First-principles data

HSE06 hybrid DFT gives the Al_{Si}–C_{Si} pair in α-quartz silicon dioxide (remark: some electrons of C_Si(-2) may be the host's own; the host may rearrange around C_Si(-2)) a binding energy of the complex for Fermi level at the conduction band minimum (> 0 is attractive) of 0.10 eV.
r2SCAN meta-GGA predicts that N on O's site next to Sn on Hf's site in monoclinic HfO2 (P21/c) (remark: the host may rearrange around N_O–Sn_Hf(+5); N_O(+5) may not be converged) has a binding energy of the complex for N_{O}^5+ + Sn_{Hf}^0 -> (N_{O}-Sn_{Hf})^5+ (> 0 is attractive) of -0.06 eV.
HSE06 hybrid DFT predicts that the B_{Si}–Mg_{Si} pair in beta-silicon nitride (remark: the host may rearrange around B_Si–Mg_Si(+1)) has a binding energy of the complex for B_{Si}^0 + Mg_{Si}^0 + h⁺ -> (B_{Si}-Mg_{Si})^+ (> 0 is attractive) of 1.13 eV.
HSE06 hybrid DFT gives the Ge_{Al}–Ti_{Al} pair in sapphire (aluminum oxide) (remark: some electrons of Ge_Al–Ti_Al(-3) may be the host's own) a binding energy of the complex for Ge_{Al}^2- + Ti_{Al}^- -> (Ge_{Al}-Ti_{Al})^3- (> 0 is attractive) of -0.33 eV.
HSE06 hybrid DFT predicts that the Ga_{Si}–V_{Si} pair in 4H-silicon carbide (remark: Ga_Si–v_Si(0) can rearrange into a lower defect; Ga_Si–v_Si can rearrange into a lower defect; v_Si can rearrange into a lower defect) has a binding energy of the complex for Ga_{Si}^0 + V_{Si}^0 -> (Ga_{Si}-V_{Si})^0 (> 0 is attractive) of 0.36 eV.
HSE06 hybrid DFT gives the Al_{Zr}–Hf_{Zr} pair in monoclinic zirconium dioxide (remark: the host may rearrange around Al_Zr–Hf_Zr(+1); the host may rearrange around Al_Zr(+1)) a binding energy of the complex for Fermi level at the host's own trapped hole's level (> 0 is attractive) of 0.01 eV.
HSE06 hybrid DFT gives Cl on O's site next to Zn on Ga's site in beta-Ga2O3 (C2/m) a binding energy of the complex for Fermi level at the host's own trapped hole's level (> 0 is attractive) of 0.18 eV, a binding energy of the complex for Fermi level in the middle of the gap (> 0 is attractive) of 0.99 eV, a binding energy of the complex for Fermi level at the conduction band minimum (> 0 is attractive) of 0.99 eV and a binding energy of the complex for neutral defects (> 0 is attractive) of 4.20 eV.
HSE06 hybrid DFT predicts that the Al_{Hf}–Y_{Zr} pair in HZO (Pc, #7) (ordered alloy phase) (remark: the host may rearrange around Al_Hf–Y_Zr(0); the host may rearrange around Al_Hf(+1); the host may rearrange around Y_Zr(+1)) has a binding energy of the complex for Fermi level at the host's own trapped hole's level (> 0 is attractive) of 1.08 eV.